CaSnTe2 (R-3m, No. 166) by HSE06 → computed band gap E_g 1.5 eV
Sr2Mg2SiGe (P4mm) by PBEsol → elastic stiffness c33 70.35 GPa, elastic stiffness c44 32.22 GPa, Poisson's ratio from the Hill-averaged bulk and shear moduli 0.205, longitudinal acoustic velocity (polycrystalline average) 4.954 km/s, shear sound speed (polycrystalline) 3.017 km/s, elastic-constant Debye temperature T_D 337.8 K
Sc2S3 (Fddd, No. 70) by r2SCAN → formation enthalpy -2.2 eV/atom; vs measured: formation enthalpy = -1171.5 kJ/mol (298 K)
Sc2Si4O11 (P-1) by rVV10 (remark: without LO-TO splitting) → top zone-centre optical mode 1031 cm⁻¹
rhombohedral LaAlO3 by PBEsol → low-frequency dielectric constant 27; vs measured: static permittivity = 24 (rhombohedral perovskite, approximate value)
Ir4GeSi (P4/mmm) by LDA → DOS within ~0.2 eV of E_F 0.867 states/eV per atom
KAl2F7 (Cmmm, No. 65) by SevenNet-0+D3(BJ) (machine-learned potential) → formation enthalpy -3.3 eV/atom
Zr4AgGa (I422, No. 97) by HSE06 (remark: without LO-TO splitting) → top zone-centre optical mode 271 cm⁻¹
Ti2AgNiAl2 (P-6m2) by LDA → DOS within ~0.2 eV of E_F 0.883 states/eV per atom
Ba3SrAg4Te6 (Cm, No. 8) by HSE06 → computed band gap E_g 2.0 eV
Si5C (I-4m2, No. 119) by OFR2 → cell volume per atom 16 Å³ per atom
Mn4Al4Si3Ge (I4mm, No. 107) by PBEsol → formation enthalpy -0.3 eV/atom